Calculated properties

α-cristobalite SiO2(101) at a single-silanol coverage of 4.9 groups/nm², etch step (*O)GeF3 + HCl(g) → *OH + GeClF3(g) (HCl breaking the last Ge-O back bond; once the site has reacted with 2 HF; Ge in place of the reacting Si atom; the site also has a dative bond to *OH), 1.63 nm² slab model by HSE06-D3(BJ)//r2SCAN+rVV10 with a ωB97M-V cluster correction (remark: not checked against measurements; a better way to the gas may need less) => desorption energy of the gaseous product 0.51 eV